First-principles data

## hydroxylated (-111) face of monoclinic-phase HfO2 bearing 2.3 terminal and 2.3 bridging OH groups per square nanometer, N atom (in C4H12N2Sn; bonded to 2 C and Sn) of the adsorbed product of the step O-H* + O-Sn(NMe2)3* → (O)2Sn(NMe2)2* + HNMe2 (earlier: Sn(NMe2)4 binds at O-H and loses NMe2 as HNMe2), areal coverage of 0.76 per square nanometer
r2SCAN ΔSCF on r2SCAN+rVV10 geometries results
remark: not checked against measurements; the product may have lower forms
core-level N 1s binding-energy shift (relative to N bonded to 2 C and Sn in gaseous Sn(NMe2)4): 0.18 eV
initial-state part of the N 1s shift (relative to N bonded to 2 C and Sn in gaseous Sn(NMe2)4): 1.09 eV
final-state (screening) part of the N 1s shift (relative to N bonded to 2 C and Sn in gaseous Sn(NMe2)4): -0.91 eV

## hydroxylated anatase TiO2(001), with 4.7 terminal OH per nm², N atom (bonded to 2 H and C, and to Ti of the surface) of intact adsorbed aniline, coverage 0.78 per nm²
r2SCAN ΔSCF on r2SCAN+rVV10 geometries results
remark: not checked against measurements; the real surface's full reconstruction is left out
core-level N 1s binding-energy shift (relative to N bonded to 2 H and C in gaseous aniline): 0.37 eV
initial-state part of the N 1s shift (relative to N bonded to 2 H and C in gaseous aniline): 1.91 eV
final-state (screening) part of the N 1s shift (relative to N bonded to 2 H and C in gaseous aniline): -1.54 eV

## amorphous SiO2 with 4.1 OH per nm², N atom (in C6H16N2Zr; bonded to 2 C and Zr; one of 2 alike) of the adsorbed product of the step O-H* + O-Zr(NEtMe)3* → (O)2Zr(NEtMe)2* + HNEtMe (earlier: Zr(NEtMe)4 binds at O-H and loses NEtMe as HNEtMe), coverage 0.69 per nm²
PBEsol ΔSCF on r2SCAN+rVV10 geometries results
remark: not checked against measurements; one small patch, and a learned potential made the glass; the surface is metastable, as it has a lower form; the product may have lower forms
core-level N 1s binding-energy shift (relative to N bonded to 2 C and Zr in gaseous Zr(NEtMe)4): 0.59 eV

## bare GaN(10-10), N atom (bonded to 2 C and Si, and to Ga of the surface) of intact adsorbed SiH3(NiPr2), coverage 1.01 per nm²
HSE06 ΔSCF on r2SCAN+rVV10 geometries results
remark: not checked against measurements; at best metastable, as a reacted form is lower
core-level N 1s binding-energy shift (relative to N bonded to 2 C and Si in gaseous SiH3(NiPr2)): 0.96 eV

## SiO2 with an underlying Si3N4 layer, N atom (bonded to 2 Si at 1.61 to 1.64 Å with an angle of 117°; 0.0 Å from the defect's centre; 4.4 Å into the amorphous Si3N4 from the interface) at an N dangling bond (backed by two Si) (charge -1; 4.4 Å into the amorphous Si3N4 from the interface) in a stack
r2SCAN ΔSCF on HSE06 geometries results
remark: atoms' shifts narrowly missed their lab check; one small model of the interface
core-level N 1s binding-energy shift (relative to the same atom without the defect): -2.92 eV